First-principles data

ωB97M-V//r²SCAN+rVV10 run on C2H6 adsorbate on non-crystalline SiO2 with an areal density of 4.1 Si-CH3 groups per nm², coverage 0.69 × 10¹⁴ cm⁻², molecular state (remark: not checked against measurements; one small patch, and a learned potential made the glass) finished: adsorption energy (negative if bound) = -0.35 eV
RPBE-D3//r²SCAN+rVV10 run on atomic F adsorbed on fluorinated α-Al2O3(0001), with 15.3 bridging F per nm², 0.73 adsorbates per nm² (remark: not checked against measurements; the gap nearly closes, so it's sensitive to the cell and method; a bond of the surface opens) finished: adsorption energy (negative if bound) = -1.38 eV, adsorption energy (against half a free F2 molecule) = -0.40 eV